crystal, space group, system, functional, remark, result
Nb2MoO8, P1, interstitial Mo, r²SCAN with HSE06 band edges, -, transition level above valence band (+5/+4) 2.03 eV; transition level below conduction band (+5/+4) 1.27 eV
tetragonal Ag1 Cu1 Sn1 Te4 Zn1, I-4, Sb-for-Sn substitution, HSE06 hybrid DFT, -, transition level above valence band (+1/0) 0.14 eV; transition level below conduction band (+1/0) 0.30 eV
monoclinic O4 Sn3, P2_1/c, "C-for-O substitution, site 4e at 0.23 0.68 0.5", r²SCAN+rVV10 with HSE06 band edges, -, transition level above valence band (+4/+2) 0.33 eV; transition level above valence band (+2/+1) 0.36 eV
rhombohedral Ba2 O16 Zr7, R-3, "Nb-for-Zr substitution, site 3a at 0 0 0", r²SCAN with HSE06 band edges, -, transition level above valence band (+1/0) 4.43 eV; transition level below conduction band (+1/0) 0.99 eV; transition level above valence band (0/-1) 4.81 eV; transition level below conduction band (0/-1) 0.62 eV; transition level above valence band (-1/-2) 5.13 eV; transition level below conduction band (-1/-2) 0.29 eV
orthorhombic Cu1 Hf2 La1 N4, Cmcm, vanadium-for-Hf substitution, DD-RSH-CAM, -, transition level above valence band (+1/0) 0.05 eV; transition level below conduction band (+1/0) 0.97 eV
tetragonal B1 N3 Sr3, P4/mmm, B interstitial, r²SCAN with HSE06 band edges, further charges may be stable, transition level above valence band (+3/+2) 1.22 eV; transition level below conduction band (+3/+2) 0.11 eV; transition level above valence band (+2/+1) 1.28 eV; transition level below conduction band (+2/+1) 0.05 eV; transition level above valence band (+1/0) 1.31 eV; transition level below conduction band (+1/0) 0.01 eV
ThNF, R-3m, O on F's site, r²SCAN with HSE06 band edges, -, transition level above valence band (0/-1) 0.04 eV; transition level below conduction band (0/-1) 3.24 eV
tetragonal ordered In0.5Ga0.5As, I-42d, As antisite on the In site, HSE06 hybrid DFT, -, transition level above valence band (+2/+1) 0.30 eV; transition level below conduction band (+2/+1) 0.56 eV; transition level above valence band (+1/0) 0.66 eV; transition level below conduction band (+1/0) 0.20 eV
luzonite-type In0.25Ga0.75As, -, As antisite on the In site, HSE06 hybrid DFT, -, transition level above valence band (+2/+1) 0.61 eV; transition level below conduction band (+2/+1) 0.39 eV; transition level above valence band (+1/0) 0.96 eV; transition level below conduction band (+1/0) 0.04 eV
chalcopyrite ZnSnSb2, -, Sb antisite on the Zn site, DD-RSH-CAM, further charges may be stable, transition level above valence band (+2/+1) 0.09 eV; transition level below conduction band (+2/+1) 0.56 eV; transition level above valence band (+1/0) 0.65 eV; transition level below conduction band (+1/0) 0.00 eV
Y6WO12, R-3, interstitial W, r²SCAN with HSE06 band edges, further charges may be stable, transition level above valence band (+6/+4) 1.97 eV; transition level below conduction band (+6/+4) 2.56 eV; transition level above valence band (+4/+3) 2.97 eV; transition level below conduction band (+4/+3) 1.57 eV; transition level above valence band (+3/+2) 3.20 eV; transition level below conduction band (+3/+2) 1.33 eV
tetragonal perovskite BaTiO3, -, Ru-for-Ti substitution, r²SCAN with HSE06 band edges, "By its imaginary polar vibration the perfect crystal would distort at 0 K, and these numbers are for the undistorted form", transition level above valence band (+1/0) 2.00 eV; transition level below conduction band (+1/0) 1.31 eV; transition level above valence band (0/-1) 2.22 eV; transition level below conduction band (0/-1) 1.09 eV; transition level above valence band (-1/-2) 2.39 eV; transition level below conduction band (-1/-2) 0.92 eV